DFT results

Q: What does DFT-r2SCAN give for TaAu5 in #123?
A: The imaginary part of the interband dielectric function at 0.5 eV is 71, the imaginary part of the interband dielectric function at 0.75 eV is 63, the imaginary part of the interband dielectric function at 1 eV is 45, the imaginary part of the interband dielectric function at 1.25 eV is 31, the imaginary part of the interband dielectric function at 1.5 eV is 24 and the imaginary part of the interband dielectric function at 2 eV is 11.

Q: What does DFT-r2SCAN give for Zr3Zn in #223?
A: The Fermi-level DOS projected onto Zr 4d orbitals (per eV per Zr atom) is 1.10 and the Fermi-level DOS projected onto Zn 3d orbitals (per eV per Zn atom) is 0.018.

Task: estimate the r2SCAN+rVV10 result for Ag5Br4F2 in #12.
Answer: distance between the nearest silver and fluorine atoms 2.16 Å and distance between the nearest silver and bromine atoms 2.64 Å

Q: What does DFT-r2SCAN give for ordered Cu2Br0.5Cl2.5 in #59?
A: The magnetic moment is 0.20 μB/atom.

Task: estimate the DFT-r2SCAN result for Pd6Ge2P in P-62m.
Answer: palladium 4d occupation number per atom 9.2, Pd 4d-band center vs. E_F (occupied states) -3.83 eV, germanium 4s occupation number per atom 1.4, Ge 4s-band center vs. E_F (occupied states) -9.72 eV, germanium 4p occupation number per atom 2.7 and Ge 4p-band center vs. E_F (occupied states) -4.54 eV

Task: estimate the DFT-r2SCAN result for Sc11Ni4Cu9 in #65.
Answer: ⟨q_Bader⟩(Sc) 1.48 e, ⟨q_Bader⟩(Ni) -1.33 e and ⟨q_Bader⟩(Cu) -1.22 e

Q: What does r2SCAN+rVV10 give for LaGaBi2 in #11?
A: The distance between the nearest gallium and bismuth atoms is 2.80 Å and the distance between the nearest lanthanum and gallium atoms is 3.22 Å.

Q: What does DFT-r2SCAN give for Ca4In3Si in #25?
A: The electric field gradient V_zz at Si is 2.32 ×10²¹ V/m² and the quadrupole asymmetry parameter for silicon is 0.83.